DFT results

[r²SCAN+rVV10] Sr2FeIr (R3m): d ln M/d ln V = 0.14, bulk modulus = 26.1 GPa
[DFT (r2SCAN)] ZnFe₃Sb₈ (#10): average volume per atom = 22 A^3/atom
[DFT (r2SCAN)] Al₂La₄O₉ (#14): effective mass of holes at 3° to the ab-plane normal = 7.5 m_0, hole eff. mass (3° from a) = 19 m_0, mh* along b = 20 m_0
[DFT (r2SCAN)] ZnAuBa (#187): 5p orbital population per Ba atom (occupied states) = 6.0, DOS-weighted average of E − EF over occupied Ba 5p states = -14.00 eV, 5d orbital population per Au atom (occupied states) = 9.8, DOS-weighted average of E − EF over occupied Au 5d states = -4.68 eV, 3d orbital population per Zn atom (occupied states) = 10, DOS-weighted average of E − EF over occupied Zn 3d states = -7.55 eV
[DFT (r2SCAN)] ZnNiMg₄ (#140): ΔEf = -0.1 eV atom⁻¹
[r²SCAN+rVV10] BiY₃Se₆ (#36): calculated lowest direct energy gap with spin–orbit effects = 1.10 eV
[r²SCAN+rVV10] AlCs₃Te₃ (#14): hole mass 3° off the c-axis = 3.3 m_0, mh* along b = 12 m_0, hole effective mass at 3° from the normal to the bc plane = 12 m_0
[hybrid DFT (HSE06)] C₁₀H₈N₂S₂ (#14): calculated bandgap energy = 3.6 eV
[hybrid DFT (HSE06)] U₂CrNa₂Se₆ (#12): calculated bandgap energy = 0.9 eV
[DFT (r2SCAN)] Co3CrN4 (I-42m): density of states at the Fermi energy = 0.29 per eV per atom
[r²SCAN+rVV10] SnAg₂K₂Se₄ (#13): n-type DOS effective mass = 0.25 m_0, effective density of states in the conduction band at room temperature = 3.1e+18 cm^-3, energy distance from the lowest conduction band to the next = 0.92 eV, mh = 1.3 m_0, valence-band density-of-states effective mass = 4.5 m_0, valence band effective density of states Nv at room temperature = 2.4e+20 cm^-3
[DFT (r2SCAN)] In₂Pd₄CaSr (#187): bulk modulus K = 55 GPa